{"formula": "wurtzite GaN", "case": "Mn replacing Ga next to Sn replacing Ga, charge 0, spin 5/2, about C1 symmetry, nucleus: Ga with 4 N at 1.90 to 1.98 Å, 3.23 Å from the atom with the most spin, the higher in isotropic coupling's size of 2 such", "xc": "r2SCAN on HSE06 geometries", "remark": "the isotropic part lacks core polarization; in a test radical the isotropic part was over 25% off the all-electron value", "⁶⁹Ga isotropic hyperfine coupling [MHz]": 12.3, "axial hyperfine coupling constant b of ⁶⁹Ga (with A∥ = a + 2b) [MHz]": 0.60}
{"formula": "monoclinic Ga₂O₃", "case": "Ca replacing Ga next to Ti replacing Ga, charge +1, spin 1/2, on the Ga site with 6 O at a mean 2.00 Å and the Ga site with 6 O at a mean 2.00 Å, about C1 symmetry, nucleus: Ga with 4 O at 1.80 to 1.91 Å, 1.91 Å from the atom with the most spin", "xc": "DD-PBE0 on HSE06 geometries", "remark": "the isotropic part lacks core polarization", "⁶⁹Ga isotropic hyperfine coupling [MHz]": -72.7, "axial hyperfine coupling constant b of ⁶⁹Ga (with A∥ = a + 2b) [MHz]": 1.97}
{"formula": "zinc-blende GaP", "sg": "F-43m, cubic", "case": "Ru replacing Ga, charge -1, spin 1, about C3v symmetry, nucleus: Ga with 4 P at 2.37 to 2.38 Å, 3.84 Å from the atom with the most spin, mean of 3 alike", "xc": "r2SCAN on HSE06 geometries", "remark": "the ground state is unsure; the isotropic part lacks core polarization; in a test radical the isotropic part was over 25% off the all-electron value", "⁶⁹Ga isotropic hyperfine coupling [MHz]": 64.0, "axial hyperfine coupling constant b of ⁶⁹Ga (with A∥ = a + 2b) [MHz]": 2.37}
{"formula": "zinc-blende GaAs", "sg": "F-43m, cubic", "case": "Pt interstitial defect, charge +1, spin 1/2, about C1 symmetry, nucleus: Ga with 4 As at 2.41 to 2.75 Å and 1 Pt at 2.49 Å, 2.75 Å from the atom with the most spin", "xc": "HSE06 hybrid DFT", "remark": "the isotropic part lacks core polarization", "⁶⁹Ga isotropic hyperfine coupling [MHz]": -30.9, "axial hyperfine coupling constant b of ⁶⁹Ga (with A∥ = a + 2b) [MHz]": -3.74}
{"formula": "wurtzite AlN", "case": "Ga replacing Al next to Zn replacing Al, charge +1, spin 1, about Cs symmetry, nucleus: Ga with 4 N at 1.92 to 1.98 Å, part of the defect, 4.93 Å from the atom with the most spin", "xc": "r2SCAN on HSE06 geometries", "remark": "the isotropic part lacks core polarization; in a test radical the isotropic part was over 25% off the all-electron value", "⁶⁹Ga isotropic hyperfine coupling [MHz]": -42.6, "axial hyperfine coupling constant b of ⁶⁹Ga (with A∥ = a + 2b) [MHz]": 1.27}
{"formula": "bixbyite In2O3", "sg": "Ia-3", "case": "C on O's site next to Ga on In's site, charge +3, spin 1/2, on the In site with 6 O at a mean 2.19 Å, about C1 symmetry, nucleus: Ga with 3 O at 1.85 to 1.86 Å and 1 C at 1.91 Å, part of the defect, 3.31 Å from the atom with the most spin", "xc": "HSE06 hybrid DFT", "remark": "probably depends on the cell's size; the isotropic part lacks core polarization", "⁶⁹Ga isotropic hyperfine coupling [MHz]": 6.38, "axial hyperfine coupling constant b of ⁶⁹Ga (with A∥ = a + 2b) [MHz]": 4.76}